Computed values

- Hg₂As₃P in P2₁: HSE06 calculated Eg (direct) 1.13 eV